- V5Ni in Cmmm: MACE-MPA-0 (machine-learned potential) average volume per atom 12.9 A^3/atom
- SmTl in Pm-3m: PBEsol+SOC DOS near E_F (about ±0.2 eV) 4.949 states/eV per atom, maximum spin magnetic moment on a single atom 5.478 Bohr magnetons, maximum magnitude of the site-projected orbital moment 1.874 Bohr magnetons
- Ca2PdZn3Al4 in P-4m2, Zn_Al⁰ defect (site 3 of 3), 30 atoms per supercell, pure elements as reference: PET-OMat-S (machine-learned potential) ΔE_f 0.19 eV
- ordered Mg0.125Cd0.125Hg0.75S in P-42m: PBEsol theoretical energy of the lowest unoccupied state relative to the highest occupied state 0.090 eV
- KBaSb in F-43m, (110) surface, 11.5 Å film: HISS theoretical smallest direct gap 1.557 eV
- Ca3Ag8Ga in Cm: LDA DOS near E_F (about ±0.4 eV) 0.441 states/eV per atom
- Rb2CdPb in Cmcm, Sb substituting for Pb, 1 in 8: LDA (remark: doubtful: it includes the strain energy of another functional's geometry) substitution energy E_sub -0.77 eV
- YScAl2N4 in R3m, (11-20) surface, 6.2 Å film: rev-vdW-DF2 electron affinity χ 2.61 eV
- cubic HfV2O7 in Pa-3, As_O defect (next to 2 V), on 1 of 28 sublattice sites: r²SCAN net spin magnetisation per cell 1 Bohr magnetons, maximum spin magnetic moment on a single atom 0.424 Bohr magnetons
- SrPtIn(010) in Pnma, 6.8 Å slab: TM work function Φ 3.14 eV
- double perovskite Sr2AlTaO6 in Fm-3m, In substituting for Sr, 12.5% In: AM05 net spin magnetisation per cell 0.994 Bohr magnetons, maximum spin magnetic moment on a single atom 0.453 Bohr magnetons
- Ag2IrF6 in P-31m, V_Ag⁰ defect, 27 atoms per supercell, pure elements as reference: PBEsol ΔE_f -0.25 eV
- ordered Hf0.5Zr0.5Se1.5Te0.5 in C2/m, nanosheet, layer count 3: rVV10 (remark: doubtful: differences from other cells or methods may come from unequal k-meshes, smearings or other settings) cleavage energy E_cl 0.46 J/m2
- ordered Ga0.25Al0.75P0.25Sb0.75 in R3m, V_Al⁰ defect (site 2 of 3), 32 atoms per supercell, pure elements as reference: PET-OMAD-S (machine-learned potential) ΔE_f 2.15 eV
- Ba2IrO3 in Immm, (010) surface, 8.0 Å film: BEEF-vdW theoretical band-gap energy 0.00 eV
- PbSnO3(11-20) in R-3c, 8.7 Å slab: r²SCAN electron affinity χ 4.02 eV